NiCu₃ (space group No. 221), dilute solid solution of silicon
functional: DFT-r2SCAN
remark: it replaces Cu; with a chemical potential of 0.0 eV for the replaced atom
heat of solution from its element: -1.52 eV

Hf₂TiN₂ (space group No. 12), dilute solid solution of manganese
functional: DFT-r2SCAN
remark: it replaces Ti; with a chemical potential of -0.54 eV for the replaced atom
heat of solution from its element: 0.85 eV

Ta₂GaC MAX phase (space group No. 194), dilute solid solution of copper
functional: DFT-r2SCAN
remark: it replaces Ga; with a chemical potential of -0.21 eV for the replaced atom
heat of solution from its element: 0.61 eV

D019 Mn₃Ge, dilute B(Ge) defect
functional: DFT-r2SCAN
remark: with a chemical potential of -0.48 eV for the replaced atom
heat of solution from its element: 1.13 eV

yttrium disilicide (space group No. 191), dilute solid solution of barium
functional: DFT-r2SCAN
remark: it replaces Y; with a chemical potential of -1.93 eV for the replaced atom
heat of solution from its element: -0.48 eV

3R-niobium diselenide, dilute solid solution of silicon
functional: r²SCAN+rVV10
remark: it replaces Nb; with a chemical potential of -2.66 eV for the replaced atom
heat of solution from its element: 0.77 eV

ThRh₂Ge₂ (space group No. 139), dilute B(Ge) defect
functional: DFT-r2SCAN
remark: with a chemical potential of -0.73 eV for the replaced atom
heat of solution from its element: 0.15 eV

α-tantalum hemicarbide, dilute Ba(Ta) defect
functional: DFT-r2SCAN
remark: with a chemical potential of -0.64 eV for the replaced atom
heat of solution from its element: 6.96 eV

L10 CoPt (space group No. 123), dilute solid solution of nickel
functional: DFT-r2SCAN
remark: it replaces Co; with a chemical potential of -0.1 eV for the replaced atom
heat of solution from its element: -0.17 eV

palladium (space group No. 225), dilute solid solution of rhodium
functional: DFT-r2SCAN
remark: it replaces Pd
heat of solution from its element: 0.17 eV
heat of solution at saturation: 0.17 eV
change of volume: -0.7 Å³ per solute atom
solute moment: 1.4 μB

SrAu₂Si₂ (space group No. 139), dilute solid solution of gallium
functional: DFT-r2SCAN
remark: it replaces Si; with a chemical potential of 0.0 eV for the replaced atom
heat of solution from its element: -0.19 eV

Ta₅B₆ (space group No. 65), dilute Mg(Ta) defect
functional: DFT-r2SCAN
remark: with a chemical potential of -1.31 eV for the replaced atom
heat of solution from its element: 0.07 eV

C40 niobium digermanide, dilute solid solution of arsenic
functional: DFT-r2SCAN
remark: it replaces Ge; with a chemical potential of -0.07 eV for the replaced atom
heat of solution from its element: -0.11 eV

NaCl-type tin(II) telluride, dilute solid solution of aluminum
functional: r²SCAN+rVV10
remark: it replaces Sn; with a chemical potential of -0.49 eV for the replaced atom
heat of solution from its element: 0.01 eV

YNi₂Al₃ (space group No. 191), dilute solid solution of platinum
functional: DFT-r2SCAN
remark: it replaces Ni; with a chemical potential of -0.97 eV for the replaced atom
heat of solution from its element: -2.22 eV

L12 TiAl3 (space group Pm-3m), dilute As solute
functional: DFT-r2SCAN
remark: it replaces Ti; with a chemical potential of -1.63 eV for the replaced atom
heat of solution from its element: 0.82 eV

Ti₃O (space group No. 163), dilute solid solution of copper
functional: DFT-r2SCAN
remark: it replaces Ti; with a chemical potential of -0.14 eV for the replaced atom
heat of solution from its element: 1.48 eV

ErPdAs (space group No. 62), dilute solid solution of manganese
functional: DFT-r2SCAN
remark: it replaces Er; with a chemical potential of -3.15 eV for the replaced atom
heat of solution from its element: -0.24 eV

niobium arsenide (space group No. 109), dilute solid solution of manganese
functional: DFT-r2SCAN
remark: it replaces Nb; with a chemical potential of -1.35 eV for the replaced atom
heat of solution from its element: 0.51 eV

ruthenium(IV) oxide (space group No. 136), dilute La(Ru) defect
functional: DFT-r2SCAN
remark: with a chemical potential of -1.38 eV for the replaced atom
heat of solution from its element: -5.65 eV

In₃Te₄ (space group No. 166), dilute solid solution of molybdenum
functional: r²SCAN+rVV10
remark: it replaces In; with a chemical potential of -0.52 eV for the replaced atom
heat of solution from its element: 0.67 eV

D8m pentatungsten trisilicide, dilute solid solution of phosphorus
functional: DFT-r2SCAN
remark: it replaces Si; with a chemical potential of -0.47 eV for the replaced atom
heat of solution from its element: 0.00 eV

delta-TaN (space group Fm-3m), dilute O solute on N's site
functional: DFT-r2SCAN
remark: with a chemical potential of -1.9 eV for the replaced atom
heat of solution from its element: -3.41 eV

hexagonal tungsten carbide, dilute Zr(W) defect
functional: DFT-r2SCAN
remark: with a chemical potential of -0.35 eV for the replaced atom
heat of solution from its element: 0.72 eV

Ti₄Ge₃Si (space group No. 11), dilute solid solution of barium
functional: DFT-r2SCAN
remark: it replaces Ti; with a chemical potential of -1.33 eV for the replaced atom
heat of solution from its element: 3.94 eV

MnP-type nickel monosilicide (space group No. 62), dilute solid solution of bismuth
functional: DFT-r2SCAN
remark: it replaces Si; with a chemical potential of -0.31 eV for the replaced atom
heat of solution from its element: 2.61 eV

Mn₂₃C₆ (space group No. 225), dilute solid solution of silicon
functional: DFT-r2SCAN
remark: it replaces Mn; with a chemical potential of -0.07 eV for the replaced atom
heat of solution from its element: -1.12 eV

Ti₇NbN₈ (space group No. 225), dilute solid solution of silicon
functional: DFT-r2SCAN
remark: it replaces Nb; with a chemical potential of -1.65 eV for the replaced atom
heat of solution from its element: 0.42 eV

Ca₂RhCu₃ (space group No. 166), dilute solid solution of manganese
functional: DFT-r2SCAN
remark: it replaces Cu; with a chemical potential of -0.16 eV for the replaced atom
heat of solution from its element: 0.18 eV

γ-Cu₉In₄, dilute solid solution of aluminum
functional: DFT-r2SCAN
remark: it replaces In; with a chemical potential of -0.12 eV for the replaced atom
heat of solution from its element: -0.71 eV

A15 trivanadium silicide, dilute solid solution of gold
functional: DFT-r2SCAN
remark: it replaces Si; with a chemical potential of -1.87 eV for the replaced atom
heat of solution from its element: -0.40 eV

ThAuSi (space group P-6m2), dilute Ni solute
functional: DFT-r2SCAN
remark: it replaces Au; with a chemical potential of -1.08 eV for the replaced atom
heat of solution from its element: -0.99 eV